## LaNiSi (I41md), neutral Si vacancy, 30-atom cell, from the pure elements
r2SCAN results
remark: doubtful: it includes the strain energy of another functional's geometry
defect formation energy: 2.30 eV

## RuC2 (Pmmn), neutral Ru vacancy (V_Ru), 24-atom cell, Ru-rich
PBEsol results
defect formation energy: 0.59 eV

## Bi2Sb2Se3Te3 (P1), neutral Te-on-Se antisite (next to 1 Bi and 2 Sb), 30-atom cell, from the pure elements
r²SCAN+D4 results
remark: doubtful: it includes the strain energy of another functional's geometry
defect formation energy: 0.32 eV

## ordered ZnS0.5Te0.5 (R3m), neutral Zn vacancy (V_Zn) (next to 3 S and 1 Te), 28-atom cell, from the pure elements
r2SCAN results
defect formation energy: 2.37 eV

## A-type Y2O3 (P-3m1), neutral O vacancy (6-fold site), 30-atom cell, Y-rich
PBEsol results
defect formation energy: 0.22 eV

## CsLaS2 (R-3m), neutral La vacancy (V_La), under +2% of biaxial strain in the (0001) plane (on the ordered crystal's own axes), 28-atom cell, from the pure elements
MACE-MPA-0 (machine-learned potential) results
defect formation energy: 9.25 eV

## ordered Ga0.5Al0.5N (P3m1), neutral Cu at an interstitial site (Cu_i), under +2% of biaxial strain in the (0001) plane, 32-atom cell, from the pure elements
PET-MAD-S 1.6 (machine-learned potential) results
defect formation energy: 3.84 eV

## Si6C5Ge (Pmm2), neutral C-on-Si antisite (site 2 of 4), 48-atom cell, from the pure elements
r2SCAN results
defect formation energy: 2.62 eV

## ordered Sn0.375Si0.125Ge0.5 (P3m1), neutral Ge vacancy (V_Ge) (site 3 of 4), 32-atom cell, from the pure elements
PBE+D3(BJ) results
remark: doubtful: it includes the strain energy of another functional's geometry
defect formation energy: 1.07 eV

## AgCuNiAl (F-43m), neutral Ag-on-Cu antisite, 32-atom cell, from the pure elements
PET-MAD-S 1.6 (machine-learned potential) results
defect formation energy: 0.52 eV

## ordered Hf0.25Zr0.75O2 (Amm2), neutral O vacancy (V_O) (site 4 of 6), 24-atom cell, from the pure elements
LDA results
remark: doubtful: it includes the strain energy of another functional's geometry
defect formation energy: 6.64 eV

## GaAl2Sb3 (P3m1), neutral Ga-on-Sb antisite (next to 1 Al and 3 Ga), 24-atom cell, from the pure elements
PET-MAD-S 1.6 (machine-learned potential) results
defect formation energy: 1.46 eV

## SnSi2C3 (Imm2), neutral C on the Si site (C_Si), 30-atom cell, from the pure elements
PBE+D3 results
remark: doubtful: it includes the strain energy of another functional's geometry
defect formation energy: 3.77 eV

## BaCu3Ga4 (P4/mmm), neutral Ba self-interstitial (Ba_i), 32-atom cell, from the pure elements
PBE results
remark: doubtful
defect formation energy: 1.10 eV

## Cd2MgZnS3Te (Pm), neutral Cd on the Zn site (Cd_Zn), 32-atom cell, from the pure elements
r²SCAN+D4 results
remark: doubtful: it includes the strain energy of another functional's geometry
defect formation energy: 0.34 eV

## Zr5CN4 (R-3m), neutral C self-interstitial (C_i), 30-atom cell, from the pure elements
PBEsol results
defect formation energy: 4.35 eV

## TaS2, neutral S vacancy (V_S) in a sheet, 36-atom cell, S-rich
optB88-vdW results
remark: doubtful: it includes the strain energy of another functional's geometry
defect formation energy: 2.34 eV

## cubic ScN, neutral Sc vacancy (V_Sc), 32-atom cell, Sc-rich
SevenNet-l3i5 (machine-learned potential) results
defect formation energy: 8.38 eV

## RbYS2 (R-3m), neutral Rb vacancy (V_Rb), 28-atom cell, from the pure elements
optB88-vdW results
remark: doubtful: it includes the strain energy of another functional's geometry
defect formation energy: 3.69 eV

## TiAg (P4/nmm), neutral C interstitial, 32-atom cell, Ag-rich
LDA results
defect formation energy: -0.24 eV

## ScInAl2N4 (P2/m), neutral In-on-Al antisite (site 1 of 2), 32-atom cell, from the pure elements
PET-OMat-S (machine-learned potential) results
defect formation energy: 3.56 eV

## ScAlO3 (R3c), neutral O vacancy (V_O), 70-atom cell, from the pure elements
r2SCAN results
defect formation energy: 7.07 eV

## Ge13Si3 (Cm), neutral Li interstitial, 32-atom cell, Ge-rich
LDA results
remark: doubtful: it includes the strain energy of another functional's geometry
defect formation energy: -0.31 eV

## ordered CdS0.6Se0.4 (R3m), neutral S vacancy (V_S) (site 1 of 3), 30-atom cell, from the pure elements
PBE results
defect formation energy: 2.60 eV

## WMoSi4 (P21/m), neutral W vacancy, 24-atom cell, from the pure elements
rSCAN results
remark: doubtful: it includes the strain energy of another functional's geometry
defect formation energy: 3.43 eV

## Al5PAs3Sb (R3m), neutral Al vacancy (V_Al) (next to 4 As), 40-atom cell, from the pure elements
PET-OMat-S (machine-learned potential) results
defect formation energy: 3.39 eV

## Al2PAs (P-4m2), neutral Al vacancy, 32-atom cell, from the pure elements
RPBE results
remark: doubtful: it includes the strain energy of another functional's geometry
defect formation energy: 4.24 eV

## Ga3AlP3As (R3m), neutral Al vacancy (V_Al), 32-atom cell, from the pure elements
PET-OMat-S (machine-learned potential) results
defect formation energy: 4.21 eV

## GeSi8C3 (P3m1), neutral Ge on the Si site (Ge_Si) (site 5 of 8), 36-atom cell, from the pure elements
PBEsol results
remark: doubtful
defect formation energy: 0.44 eV

## HfZr3Si4S4 (I4mm), neutral Si vacancy (V_Si), 24-atom cell, from the pure elements
PBEsol results
remark: doubtful
defect formation energy: 2.29 eV

## PbAl2S4 (Cccm), neutral S vacancy (V_S) (site 2 of 2), 28-atom cell, from the pure elements
PBEsol results
defect formation energy: 3.29 eV

## ordered Sn0.2Si0.3Ge0.5 (Cm), neutral Si vacancy (V_Si) (site 1 of 2), 30-atom cell, from the pure elements
r2SCAN results
remark: doubtful
defect formation energy: 2.50 eV